Compound & Symmetry & Case & Functional & Remark & Result \\
\hline
chalcopyrite zinc silicon phosphide & I$\bar{4}$2d & -1% uniaxial strain parallel to [110] & vdW-DF2 & - & E(ε) − E(0) 0.843 meV/atom; σ (uniaxial, tension positive) -1.277 GPa \\
trigonal ZrTiSnS$_6$ & P3m1 & -1% uniaxial strain parallel to [11$\bar{2}$0] & rVV10 & doubtful: the cells may differ in a second way, such as a distortion that only some of them made, so their differences needn't come from the stated change & E(ε) − E(0) 0.607 meV/atom \\
tetragonal LaBi$_2$O$_4$Br & P4/mmm & +1.6% uniaxial strain parallel to [100] & r²SCAN & - & E(ε) − E(0) 1.730 meV/atom; σ (uniaxial, tension positive) 1.877 GPa \\
monoclinic GaAlB$_2$P$_4$ & Pm & (100) plane strained biaxially by -2.4% & r²SCAN & - & E(ε) − E(0) 16.64 meV/atom; average in-plane normal stress (+ tensile, − compressive) -7.227 GPa \\
L12 VRh$_3$ & - & -0.75% uniaxial strain parallel to [111] & MACE-MPA-0 (machine-learned potential) & - & E(ε) − E(0) 1.071 meV/atom; σ (uniaxial, tension positive) -3.290 GPa \\
trigonal BaCu$_2$GeS$_4$ & P3$_1$21 & (0001) plane strained biaxially by +0.8% & r²SCAN & - & E(ε) − E(0) 0.954 meV/atom; average in-plane normal stress (+ tensile, − compressive) 0.874 GPa \\
orthorhombic calcium magnesium oxide & Pmmn & (001) plane strained biaxially by +1.6% & BLYP & - & E(ε) − E(0) 4.688 meV/atom; average in-plane normal stress (+ tensile, − compressive) 4.014 GPa \\
Ba3OS2 & P-3m1 & +2.4% uniaxial strain along [1-100] & mBEEF & - & E(ε) − E(0) 1.413 meV/atom; σ (uniaxial, tension positive) 0.736 GPa \\
cinnabar (mercury sulfide) & P3$_2$21 & strained +1.5% in shear between [0001] and [1$\bar{1}$00] & LDA & - & E(ε) − E(0) 0.495 meV/atom; shear stress τ 0.505 GPa \\
Pd2Ag2Al & I4/mmm & +4.5% shear strain between [100] and [001] & EAM (force field) & - & E(ε) − E(0) 5.442 meV/atom; shear stress τ 2.400 GPa \\
tetragonal MnFe$_2$ZnN & P4/mmm & (110) plane strained biaxially by -1% & PET-OMat-S (machine-learned potential) & - & E(ε) − E(0) 1.311 meV/atom; average in-plane normal stress (+ tensile, − compressive) -1.931 GPa \\
tetragonal ordered Sr$_{0.5}$Ca$_{0.5}$O & I4$_1$/amd & uniaxial [110] strain of +3%, laterally clamped & r2SCAN+D3(BJ)-ATM & - & E(ε) − E(0) 7.890 meV/atom; σ (uniaxial, tension positive) 5.336 GPa \\
chalcopyrite CuGaTe2 & I-42d & -1.5% uniaxial strain along [110] & r2SCAN+SOC & - & E(ε) − E(0) 1.484 meV/atom; σ (uniaxial, tension positive) -1.167 GPa \\
Ag2ZnSiO4 & Pc & +3% biaxial strain in the (001) plane & PET-MAD-S 1.6 (machine-learned potential) & - & E(ε) − E(0) 7.399 meV/atom; average in-plane normal stress (+ tensile, − compressive) 3.059 GPa \\
HfMnAu4 & C2/m & +3% shear strain between [010] and [100] & PET-OMat-S (machine-learned potential) & - & E(ε) − E(0) 3.091 meV/atom; shear stress τ 1.872 GPa \\
tetragonal barium peroxide & - & -1% uniaxial strain parallel to [100] & PET-MAD-S 1.6 (machine-learned potential) & - & E(ε) − E(0) 0.556 meV/atom; σ (uniaxial, tension positive) -1.029 GPa \\